First-principles data

* aqueous [Pb(C4H4O6)(H2O)], distorted seesaw, singlet, ligand bound by 1 alcohol OH and 2 carboxyl O, protonated at alcohol O and coordinated alcohol O; ligand, in any protonation state: L-tartrate: B3LYP-D4/C-PCM with no outer waters highest harmonic wavenumber 3824 cm-1
* model SiOCH: methylated a-SiO2, 2.8 Si-CH3 nm⁻², 1.4 OH nm⁻², reaction O-H* + Ge2H6 → O-GeH2(GeH3)* + H2, 1.45 nm² of surface per supercell: r2SCAN+rVV10 (remark: one patch of a glass that a learned potential made; the slab may have a lower form) Bader charge of the reacting O atom at the transition state -1.47 e, Bader charge of the reacting Ge atom at the transition state 1.19 e
* O-precovered Mo(110) (10.7 O per nm²) with adsorbed SiF, slab area 1.12 × 10⁻¹⁴ cm² per cell: optB88-vdW//rev-vdW-DF2 (remark: the same calculation in rev-vdW-DF2 missed its lab check on clean surfaces; the layer has a lower arrangement that the search missed) formation energy (against HF(g), SiH4(g) and H2(g)) -1.95 eV, change in adsorption energy from the clean surface (positive if weaker) 0.66 eV
* surface reaction CH3NH2_ads → CH3NH_ads + H_ads on NiSi(111), Ni/Si termination: optB88-vdW//rev-vdW-DF2 (remark: the same calculation in rev-vdW-DF2 missed its lab check) activation barrier from the adsorbed reactant 0.78 eV, energy of the transition state relative to the gas-phase reactant -0.67 eV
* alpha-Al2O3 (R-3c), Cr on Al's site, in its lowest form at each charge: DD-r2SCAN (remark: the supercell may bias an open shell's anisotropy; not checked against measurements) lowest principal value of the elastic dipole (positive if it expands the crystal) (charge +1, Fermi level at the valence band top) 0.4 eV, middle principal value of the elastic dipole (positive if it expands the crystal) (charge +1, Fermi level at the valence band top) 0.4 eV, highest principal value of the elastic dipole (positive if it expands the crystal) (charge +1, Fermi level at the valence band top) 8.4 eV
* amorphous Ta2O5 network, reaction Ta-O + H2O → Ta-OH + H-O of one molecule with one Ta-O bond, single site chosen for a low-energy product: bond length 1.92 Å, Ta under attack with 6 O neighbors, departing O with 2 Ta neighbors and a bond angle of 143°: PBE0-D3(BJ) on r2SCAN+rVV10 geometries (remark: the same calculation in r2SCAN+rVV10 missed its lab check on reaction energies; a learned potential made the glass; other bonds change too; the search is unsure in glasses with a metal; the attacked bond doesn't fully break) reaction energy (from the free gas and the empty glass, negative if favourable) -1.18 eV
* otherwise H-passivated Si(001)-(2×1) surface, band of the umbrella of SiH3 bonded to Si (2 modes per cell) at the reacting site after the step Si2H6(g) → SiH3* + SiH3* (at the two atoms of one dimer (bare Si and bare Si)), computational cell 2.4 nm² in area: r2SCAN+rVV10 (remark: the product may have lower forms) harmonic wavenumber (intensity-weighted mean) 857 cm-1, harmonic wavenumber with D in place of H 638 cm-1
* In-Ga-Zn oxide (amorphous, 1:3:6 metal atomic ratio), O atom (bonded to 1 Ga and 3 Zn; 3.10 Å from the defect) at an O vacancy (charge +2; the missing O was bonded to 1 In and 2 Zn; nearest metals In at 2.3 Å, Zn at 2.6 Å, Zn at 2.9 Å, Zn at 2.9 Å and Zn at 3.1 Å): LAK on r2SCAN geometries (remark: such values missed their lab check; a learned potential made the glass) quadrupole coupling C_Q of ¹⁷O 0.49 MHz
* clean CoSi2(111) surface with Si–Co–Si trilayer termination, C atom (bonded to 2 O and C) of intact adsorbed acetic acid, θ = 0.91 nm⁻²: PBEsol ΔSCF on r2SCAN+rVV10 geometries (remark: its lab check passed, but had no case like this; at best metastable, as a reacted form is lower) core-level C 1s binding energy (from the Fermi level, calibrated to one measured line) 287.63 eV
* polar orthorhombic Hf0.5Zr0.5O2 with Ce substituting for 6.25% of the cations, in-plane cell vectors of the polar phase's (111) plane scaled by -2% biaxial strain, own orientation of lowest energy, one special quasi-random Hf15Zr15Ce2O64 cell: r2SCAN+rVV10 mean Bader charge of Ce 2.41 e, mean Bader charge of Hf 2.73 e, mean Bader charge of Zr 2.69 e, mean Bader charge of O -1.34 e
* gaseous HfH2F⁻, singlet, anion of: fluorodihydridohafnium: ωB97X-D3(BJ) zero-point energy 0.267 eV
* C40 tantalum disilicide, r2SCAN-optimized geometry: PBEsol mean Fermi velocity 5.01 ×10⁵ m/s
* tetragonal copper dialuminide (#140), Ge substitutional on Cu, Δμi ≤ 0 and vacancy E_f ≥ 0 as the only bounds on the rich limits, no limits from other compounds: RPBE on r2SCAN geometries (remark: not checked against measurements) solution energy (Cu-rich, Ge from bulk Ge) 1.02 eV, solution energy (Al-rich, Ge from bulk Ge) 0.56 eV
* isolated neutral He–Sc diatomic system, lowest-energy electronic solution found: scalar-relativistic r2SCAN energy of the next electron configuration found above the lowest (0.05 Å apart) 0.36 eV, energy of the next electron configuration found above the lowest (0.07 Å apart) 0.66 eV, energy of the next electron configuration found above the lowest (0.125 Å apart) 0.62 eV, energy of the next electron configuration found above the lowest (0.15 Å apart) 0.58 eV, energy of the next electron configuration found above the lowest (0.6 Å apart) 0.63 eV, energy of the next electron configuration found above the lowest (0.7 Å apart) 0.16 eV
* Al3Sc (Pm-3m), Ni migration by the vacancy mechanism, on Al's site, paired with a vacancy of Al: PBEsol on r2SCAN geometries (remark: not checked against measurements; activation energies built on it missed their lab check) migration barrier (in all three dimensions) 1.25 eV, top of the highest hop in which the guest moves (above the lowest guest-vacancy pair) 1.25 eV
* InN(0001) surface with spectator H adatoms away from the reaction site, reaction CH3* → CH3(g) (desorption of a radical) at a surface In atom, θ_H = 0.75 ML, neighbouring In site occupied by H, cell area 1.30 nm²: r2SCAN+rVV10 length of the In-C bond before it breaks 2.17 Å